monoclinic WMo2S3Se3 (Cm), neutral Cu interstitial (Cu_i), 27-atom cell, from the pure elements
functional: optB88-vdW
remark: doubtful: it includes the strain energy of another functional's geometry
defect formation energy: 2.17 eV

Si2GeO6 (C2)
functional: PBE
mean distance from Si to its 4 nearest neighbours: 1.633 Å
mean distance from Ge to its 4 nearest neighbours: 1.753 Å